DFT results

With DFT (r2SCAN), we obtain for SrLaRh2O6 (Pmn21) a max. atomic moment of 0.27 μB, a spontaneous magnetization of 0.09 T, an absolute DOS spin polarization at EF of 98 % and an energetic preference for ferromagnetism over the lowest-lying alternative ordering of 4 meV per magnetic atom.
Calculations on LiNi₇O₈ (No. 65) with DFT (r2SCAN) (remark: the magnetic order is undecided) yield a max. atomic moment of 1.59 μB, a spontaneous magnetization of 0.08 T and an energetic preference for ferromagnetism over the lowest-lying alternative ordering of -135 meV per magnetic atom.